{"compound": "SrCaMgSbP", "space_group": "Cmc21", "method": "r2SCAN+rVV10 shifted to the HSE06 gap", "calculated absorption onset relative to the band gap [eV]": 0.18, "energy at which direct absorption first reaches 10 per micrometre [eV]": 2.70, "α_dir(589 nm) [per μm]": 3.2, "ideal solar conversion efficiency of a 0.5 micron thick PV cell without phonon-assisted absorption [%]": 23.9}
{"compound": "monoclinic CrHg2Se6Ta2", "space_group": "#12", "method": "r2SCAN+rVV10", "magnitude of the Cr spin magnetic moment with spin-orbit coupling [μB]": 2.64, "magnitude of the Ta spin magnetic moment with spin-orbit coupling [μB]": 0.22, "total spin moment M_spin with spin–orbit coupling (SOC) [μB per formula unit]": 2.02}
{"compound": "trigonal F9K3Li2Pt", "space_group": "#164", "method": "DFT-r2SCAN", "occupation n_3p per K atom": 6.0, "normalized first moment of the occupied K 3p projected density of states about the VBM [eV]": -10.25, "occupation n_5d per Pt atom": 7.4, "normalized first moment of the occupied Pt 5d projected density of states about the VBM [eV]": -3.17, "occupation n_2p per F atom": 5.7, "normalized first moment of the occupied F 2p projected density of states about the VBM [eV]": -2.31}
{"compound": "trigonal Ba6Cl2O12PtRu2", "space_group": "#164", "method": "DFT-r2SCAN", "elastic constant C11 [GPa]": 109, "elastic constant C12 [GPa]": 37.1, "elastic constant C13 [GPa]": 33.3, "elastic constant C33 [GPa]": 109, "elastic constant C44 [GPa]": 12.5, "elastic constant C14 [GPa]": 1.5}
{"compound": "orthorhombic BaO3Te", "space_group": "#62", "method": "r2SCAN shifted to the HSE06 gap", "n(0)": 1.87, "optical permittivity ε_opt": 3.48, "n at 589 nm": 1.91, "long-wavelength refractive-index anisotropy": 0.119, "double refraction for 589 nm light": 0.131, "Abbe value": 30}
{"compound": "ZrF", "space_group": "R-3m", "method": "r2SCAN+rVV10", "mean Bader atomic volume of zirconium [Å^3]": 18.7, "mean Bader atomic volume of fluorine [Å^3]": 13.9}
{"compound": "La2Cu3Sn6", "space_group": "Cmcm", "method": "DFT-r2SCAN", "occupation n_5d per La atom": 2.3, "E_F-referenced center of mass of the occupied La 5d partial DOS [eV]": -2.35, "occupation n_4f per La atom": 0.2, "E_F-referenced center of mass of the occupied La 4f partial DOS [eV]": -1.65, "occupation n_3d per Cu atom": 9.7, "E_F-referenced center of mass of the occupied Cu 3d partial DOS [eV]": -3.26}
{"compound": "monoclinic Al2H12N3O12P3", "space_group": "#15", "method": "r2SCAN shifted to the HSE06 gap", "energy at which direct absorption first reaches 1 per micrometre [eV]": 7.84, "calculated absorption onset relative to the band gap [eV]": 1.00, "energy at which direct absorption first reaches 10 per micrometre [eV]": 8.81, "α_dir(589 nm) [per μm]": 0.00, "ideal solar conversion efficiency of a 0.5 micron thick PV cell without phonon-assisted absorption [%]": 0.0}